First-principles data

According to PBE, cubic Ag1 As1 I6 K2 (Fm-3m) (at 2 GPa) has a unit cell dimension a of 11.42 angstrom, a mass per unit volume of 4.561 g/cm3 and a mean distance to the closest neighbouring atom of 3.073 angstrom.
According to vdW-DF2, MnBr2 (P-3m1) (on the lattice of CoBr2) (remark: without LO-TO splitting) has a highest-frequency Γ mode without LO–TO splitting of 208 cm⁻¹.
According to PBE, kyanite (Al2SiO5) has an average electron effective mass of 0.40 mₑ.
At the PBEsol level, a 2D form of I1 P1 Zn2 (remark: doubtful) shows a conduction band minimum below the vacuum level of 2.76 eV.